Computed values

SiTi (Pnma, orthorhombic), vacancy-mediated migration of Cd, substituting for Si, with an Si vacancy partner, cell setting b < c < a, rich conditions bounded by the elemental phases or by spontaneous vacancy formation, other compounds neglected by PBEsol on r2SCAN geometries (remark: the same calculation in r2SCAN missed its lab check; an upper bound; diffusion in real samples may be far faster) -> activation energy of diffusion with equilibrium vacancies, Ti-rich 4.25 eV, activation energy of diffusion with equilibrium vacancies, Si-rich 5.96 eV
amorphous Ta2O5 with 4.7 OH groups per square nanometer, reaction O-H* + O-Ta(NtBu)(NEt2)2* → (O)2Ta(NtBu)(NEt2)* + HNEt2 (later ligand exchange; following O-H* + Ta(NtBu)(NEt2)3 → O-Ta(NtBu)(NEt2)2* + HNEt2; the grafted Ta is bonded to one O of the surface), 1.27 nm² surface cell by HSE06-D3(BJ)//r2SCAN+rVV10 (remark: not checked against measurements; may be largely strain; one patch of a glass that a learned potential made; other bonds change too; the starting surface has a lower form) -> net reaction energy to the desorbed, separated products 0.35 eV, E_rxn, adsorbed final state, no desorption -0.21 eV, desorption energy of the volatile product 0.56 eV